rhombohedral Zr$_3$GeTe$_3$ (space group R3m, #160) was studied in r2SCAN+rVV10, where its energy of formation equals -0.93 eV/atom.